compound, system, theory, remark, log10 of the uptake rate ratio of Ru(0001) to SiO2 at 150 °C, log10 of the uptake rate ratio of Ru(0001) to SiO2 at 250 °C
bare Ru(0001) versus amorphous SiO2 with 4.1 OH per nm², "initial uptake of tetrakis(dimethylamido)titanium after the inhibitor bis(dimethylamino)dimethylsilane (100 Pa; a layer with a one-molecule gap in each cell wherever it stays), precursor at 10 Pa", transition-state theory on rev-vdW-DF2//r2SCAN+rVV10 (no better than guessing on published processes), "this method missed its lab check on sticking probabilities; first steps on ideal surfaces, not a film's selectivity; one patch of a glass that a learned potential made; the slab has a lower form; this approach missed its lab check on selectivity; uptake on Ru(0001) may be too high; uptake on SiO2 may be too high", -3.7, -3.8